With HSE06, we obtain for the S(Se) defect (site 1 of 2) in Pd3NiSe6 (R3, no. 146) (site fraction 1/24) a substitution energy of 0.20 eV.
Calculations on a (010)-oriented surface of AgZnGaS3 (Cm, no. 8) (7.6 Å thick layer) with HSE06 yield a computed lowest direct bandgap of 3.062 eV.
Calculations on Sc substituting for Sn in ilmenite-type ZnSnO3 (R-3) (12.5% Sc) with r2SCAN yield a lattice parameter a of 5.292 angstrom, a unit-cell edge length c of 14.03 angstrom, an average of the 6 shortest interatomic distances from the doping site of 2.123 angstrom and a volumetric strain based on volume per atom of -0.468 %.
Calculations on Sn substituting for In in InTe (Fm-3m) (1 in 16) with PBEsol yield a substitution energy of 0.12 eV.
With LDA, we obtain for a (101)-oriented surface of CuAl5 (P4/mmm, no. 123) (5.4 Å thick layer) an electronic DOS in a window of about ±0.2 eV centered on the Fermi energy of 0.488 states/eV per atom.
With HSE06, we obtain for CsTlO2 (R-3m) a computed largest Eg near the Fermi energy of 2.059 eV and a computed HOMO-LUMO energy gap ΔEHL of 2.059 eV.
Calculations on the V(Pb)^0 defect (site 2 of 4) in Pb7SeTe6 (I4/mmm, no. 139) (supercell size: 28 atoms, reference: pure elements) with PBEsol yield a defect formation enthalpy ΔHf of 1.81 eV.
With mBEEF, we obtain for TiCo2Al2 (R3m) (remark: doubtful: it includes the strain energy of another functional's geometry) a heat of formation of -0.17 eV per atom.
Calculations on Ga substituting for Zn in ZnTe (F-43m) (3.7% Ga) with PBEsol (remark: doubtful) yield a M_tot per cell of 0.494 μ_B and a maximum spin magnetic moment on a single atom of 0.088 μ_B.
Calculations on La3Au2As4 (C2/m, no. 12) with r2SCAN yield a heat of formation of -1.17 eV per atom.
With rev-vdW-DF2, we obtain for the Ge(Nb) defect (site 1 of 2) in niobium diselenide (P63/mmc, no. 194) (site fraction 1/12) (remark: doubtful: it includes the strain energy of another functional's geometry) a substitution energy of 2.84 eV.
Calculations on vanadium substituting for In in φ-AgIn2 (I4/mcm, no. 140) (site fraction 1/16) with MS0 yield an electronic DOS in a window of about ±0.4 eV centered on the Fermi energy of 0.403 states/eV per atom, a spin polarization ratio near the Fermi energy of 5.46 %, a M_tot per cell of 3.072 μ_B and a maximum spin magnetic moment on a single atom of 2.620 μ_B.
With r2SCAN, we obtain for a (11-20)-oriented surface of LiBeAs (P63mc, no. 186) (7.7 Å thick layer) a computed band gap Eg of 1.25 eV.
With PBEsol, we obtain for MgRhSi2 (Cmcm, no. 63) (remark: without LO-TO splitting) a highest optical phonon frequency at Γ of 359 cm^-1.
Calculations on the (11-20) surface of LaYSeS (R3m) (16.1 Å film) with LDA (remark: doubtful: it includes the strain energy of another functional's geometry) yield a surface formation energy of 1.21 J/m^2.
With PBEsol, we obtain for a (001)-oriented surface of pentamagnesium digallide (C2/c, no. 15) (9.1 Å thick layer) an electron work function of 3.77 eV.
With DSH, we obtain for the Si(W) defect (site 2 of 2) in monoclinic tungsten(VI) oxide (P21/c, no. 14) (site fraction 1/8) a computed largest Eg near the Fermi energy of 3.393 eV, a computed HOMO-LUMO energy gap ΔEHL of 3.393 eV, a M_tot per cell of 2 μ_B and a maximum spin magnetic moment on a single atom of 0.798 μ_B. Experiment gives undoped WO3 (P21/c) a band gap of 2.8 eV (approximate).
With r2SCAN, we obtain for Mn3Co4Al (I4/mmm, no. 139) an electronic DOS in a window of about ±0.4 eV centered on the Fermi energy of 0.701 states/eV per atom, a spin polarization ratio near the Fermi energy of 53.42 % and a maximum spin magnetic moment on a single atom of 3.071 μ_B.
With HSE06, we obtain for the V(Cu)^0 defect in BaPtCu (P-6m2, no. 187) (supercell size: 24 atoms, reference: pure elements) (remark: doubtful: it includes the strain energy of another functional's geometry) a defect formation enthalpy ΔHf of 0.47 eV.
With r2SCAN, we obtain for the Ca(W) defect (12-fold site) in A15 tungsten (site fraction 1/32) an electronic DOS in a window of about ±0.4 eV centered on the Fermi energy of 0.517 states/eV per atom.
With optB86b-vdW, we obtain for the Li(i)^0 defect in In2Ga5Sb7 (P1, no. 1) (supercell size: 28 atoms, reference: pure elements) (remark: doubtful: it includes the strain energy of another functional's geometry) a defect formation enthalpy ΔHf of -0.26 eV.
Calculations on D019 Co3Pt with PBEsol yield a lattice parameter a of 5.144 angstrom and a unit-cell edge length c of 4.084 angstrom.
With r2SCAN+rVV10, we obtain for Sc6As2Se3S (C2, no. 5) (remark: doubtful: it includes the strain energy of another functional's geometry) an energy of mixing ΔE_mix (reference states: Sc3AsSe2 and Sc3AsS2, both in space group Immm) of 1.428 meV atom⁻¹.
With PBEsol, we obtain for AgCu2PSe4 (I-42m, no. 121) a softest optical mode frequency at q = 0 (negative if unstable) of 16.43 cm^-1.
Calculations on the Sb(Al) defect in θ-Al2Cu (I4/mcm, no. 140) (3.12% Sb doping) with TM yield an electronic DOS in a window of about ±0.4 eV centered on the Fermi energy of 0.314 states/eV per atom.
With r2SCAN, we obtain for the (100) surface of MgZn2WN4 (I-42m) (9.4 Å film) a conduction band minimum below the vacuum level of 5.23 eV.
Calculations on SrCa8Bi6 (R-3, no. 148) with vdW-DF3-opt1 yield an average electron effective mass of 0.10 m_0.
With PBEsol, we obtain for a (0001)-oriented surface of Pt7Pd2 (P-31m, no. 162) (13.5 Å thick layer) an electronic DOS in a window of about ±0.2 eV centered on the Fermi energy of 2.073 states/eV per atom.
Calculations on Co5Pd (P-3m1) with PBEsol yield a softest optical mode frequency at q = 0 (negative if unstable) of 72.68 cm^-1.
With r2SCAN, we obtain for the Zr(V) defect (12-fold site) in V5Se4 (I4/m, no. 87) (site fraction 1/15) a substitution energy of 0.34 eV.
Calculations on a (11-20)-oriented surface of Li2TlAsI6 (R-3, no. 148) (10.8 Å thick layer) with MS2 (remark: doubtful: it includes the strain energy of another functional's geometry) yield a surface formation energy of 0.13 J/m^2.
Calculations on AgCu2PS4 (I-42m, no. 121) with PBEsol+SOC yield a computed largest Eg near the Fermi energy of 1.183 eV and a computed HOMO-LUMO energy gap ΔEHL of 1.183 eV.